First-principles data

| Crystal | Symmetry | Case | Theory | Result |
|---|---|---|---|---|
| alpha-quartz silicon(IV) oxide | - | nearest-neighbor B(Si)–Mg(Si) pair, charge -2, spin 1/2, about C1 symmetry, nucleus: O with 1 B at 1.47 Å and 1 Mg at 2.00 Å, with the most spin | hybrid DFT (HSE06) | isotropic hyperfine parameter a for ¹⁷O -48.1 MHz; anisotropic ¹⁷O hyperfine coupling constant b (A∥ = a + 2b) -133 MHz; oxygen-17 quadrupole coupling constant (QCC) -14.9 MHz; quadrupolar asymmetry parameter η_Q 0.58; Voronoi atomic spin population ρ 0.892 electrons; s contribution to the site's PAW-sphere spin magnetisation 0.013 electrons |
| monoclinic HfO2 | P21/c | interstitial Cu, charge +2, spin 1/2, about Ci symmetry, nucleus: O with 1 Cu at 1.90 Å and 3 Hf at 2.14 to 2.20 Å, 1.9 Å from the atom with the most spin, mean of 2 alike | PBEsol on HSE06 geometries | isotropic hyperfine parameter a for ¹⁷O -26.0 MHz; anisotropic ¹⁷O hyperfine coupling constant b (A∥ = a + 2b) -18.8 MHz; oxygen-17 quadrupole coupling constant (QCC) -3.70 MHz; Voronoi atomic spin population ρ 0.112 electrons |